{"formula": "InGaSe2Te2", "sg": "P1", "xc": "HSE06", "electron effective mass [m0]": 0.24}
{"formula": "Ti3Sn", "sg": "Pm-3m", "case": "Pt_Sn defect, 25% Pt-doped", "xc": "WC", "N(E) within ~0.4 eV of EF [states/eV per atom]": 1.329}
{"formula": "Hf2VSnSe8", "sg": "P2/m", "case": "sheet, layer count 2", "xc": "r2SCAN+D3(BJ)", "remark": "not the ground state", "nearest-neighbor distance averaged over all atoms [Å]": 2.565, "vertical distance between the top and bottom atoms [Å]": 9.474, "mean interlayer distance [Å]": 6.149}
{"formula": "CoSi4", "sg": "P3_121", "case": "Ge_Si defect (site 2 of 3), 1/24 substitution", "xc": "optPBE-vdW", "N(E) within ~0.4 eV of EF [states/eV per atom]": 0.228}
{"formula": "Au2GaSn2", "sg": "Cmc2_1", "case": "(010) surface, d_slab = 19.4 Å", "xc": "PBEsol", "N(E) within ~0.2 eV of EF [states/eV per atom]": 0.292}
{"formula": "CaHfIrGa", "sg": "F-43m", "xc": "PBEsol", "calculated band gap Eg [eV]": 1.0}
{"formula": "Ga2Al3BAs6", "sg": "Cm", "case": "Zn_Al defect (site 3 of 3), 1/18 substitution", "xc": "HSE06", "calculated max. energy gap near EF [eV]": 1.182, "calculated highest occupied to lowest unoccupied eigenvalue gap [eV]": 0.000}
{"formula": "Lu2MoO6", "sg": "I-42m", "case": "(101) surface, 11.6 Å film", "xc": "HISS", "calculated Eg (direct) [eV]": 5.412}